First-principles data

Cd₂BaTe₃ (Pmn2₁), carriers: holes; HSE06 with spin-orbit coupling where it matters, averaged at 300 K, over all directions; mean hole mass in HSE06: 0.62 mₑ
defect chalcopyrite zinc aluminum telluride; HSE06 with spin-orbit coupling where it matters, averaged at 300 K, over all directions; mean hole mass in HSE06: 0.65 mₑ
Be₆Mg₂Te₃Se₅ (Pm), carriers: holes; HSE06 with spin-orbit coupling where it matters, averaged at 300 K, over all directions; mean hole mass in HSE06: 0.55 mₑ
Ga3AlN4 (Amm2); HSE06 with spin-orbit coupling where it matters, averaged at 300 K, over all directions; mean hole mass in HSE06: 0.93 mₑ
InSmS₂ (R3̄m); HSE06 with spin-orbit coupling where it matters, averaged at 300 K, over all directions (remark: without spin-orbit coupling); mean hole mass in HSE06: 0.31 mₑ
SnAg₄Ge₃P₄H₁₂I₈Br₄ (P1), carriers: holes; HSE06 with spin-orbit coupling where it matters, averaged at 300 K, over all directions; mean hole mass in HSE06: 0.51 mₑ
BeCdTe₂ (Pna2₁), carriers: holes; HSE06 with spin-orbit coupling where it matters, averaged at 300 K; mean hole mass in HSE06: 0.50 mₑ
Be₂CdMgTe₄ (I4̄2m); HSE06 with spin-orbit coupling where it matters, averaged at 300 K, over all directions; mean hole mass in HSE06: 0.41 mₑ
Be2SeS (Pmc21); HSE06 with spin-orbit coupling where it matters, averaged at 300 K, over all directions; mean hole mass in HSE06: 0.51 mₑ
Hf₂N₂Te (P4₂/nmc), carriers: holes; HSE06 with spin-orbit coupling where it matters, averaged at 300 K, over all directions; mean hole mass in HSE06: 0.50 mₑ
Zn₂CdMg₂S₅ (P2₁); HSE06 with spin-orbit coupling where it matters, averaged at 300 K, over all directions; mean hole mass in HSE06: 1.59 mₑ
Ta₃YN₆ (P2₁/m); HSE06 with spin-orbit coupling where it matters, averaged at 300 K, over all directions; mean hole mass in HSE06: 0.58 mₑ
Mg₃PN (Pnma), carriers: holes; HSE06 with spin-orbit coupling where it matters, averaged at 300 K, over all directions; mean hole mass in HSE06: 0.57 mₑ
Al2BiAs (I-42d); HSE06 with spin-orbit coupling where it matters, averaged at 300 K, over all directions; mean hole mass in HSE06: 0.43 mₑ
BeHfN2 (P3m1); HSE06 with spin-orbit coupling where it matters, averaged at 300 K, over all directions; mean hole mass in HSE06: 0.57 mₑ
InMg₄PTe₄ (Imm2), carriers: holes; HSE06 with spin-orbit coupling where it matters, averaged at 300 K, over all directions; mean hole mass in HSE06: 0.76 mₑ